DFT results

* Mn5TiO12 (#65): HSE06 E_f -1.88 eV per atom
* Na2Li2Ca8BiSb3O4 (#47), carriers: both: HSE06 smallest HSE06 direct gap between the top two valence bands near the band edge 0.24 eV, averaged effective mass of the heavier carrier type with the HSE06 hybrid functional 0.20 m0
* Ag3Ge5P6 (I-43m), gap: own, wavelength: 365, period: 100, width: 30, height: 150: r2SCAN, with independent particles Re(ñ) of the film at 365 nm 3.93, film k at 365 nm 2.59
* Li3Mn3Sn2 (#99): r2SCAN+DMFT at 600 K with a fixed double counting relative resistivity variation (assumed scattering rate 1/τ → 0.1/τ) 2 %, paramagnetic PF (DMFT, 600 K) 0.2 μW/(cm K²), electronic thermal conductivity κ_e in the paramagnetic state at 600 K from DMFT 4.3 W/mK
* Hg3ZnS4 (#121), temperature: 600, bands: hse06, carriers: holes, doping: 19: AMSET without the carriers' screening of phonons (r2SCAN's bands fitted to HSE06's, with spin-orbit coupling) AMSET-calculated hole mobility μ_h at 600 K 8 cm² V⁻¹ s⁻¹, μ_h (AMSET, 600 K, second-best axis) 8 cm² V⁻¹ s⁻¹, fraction of hole scattering due to polar phonons in the pure crystal at 600 K 91 %, Fröhlich scattering rate for holes in the pristine material at 600 K 255.0 per ps, hole mobility at p = 10¹⁹ cm⁻³ and 600 K (AMSET) 8 cm² V⁻¹ s⁻¹, AMSET electrical conductivity at 600 K for a hole concentration of 10¹⁹ cm⁻³ 12 S/cm
* Ti3Si2N6 (#164): r2SCAN E_f -1.53 eV per atom
* BaCa2P2 (#164): r2SCAN+rVV10 shear modulus G 25 GPa, E-modulus 63 GPa
* Cu2IrO5 (#15): Meep, on r2SCAN extinction ratio of the wire grid at 365 nm 10.1 dB, transmission of the wire grid at 365 nm 62 %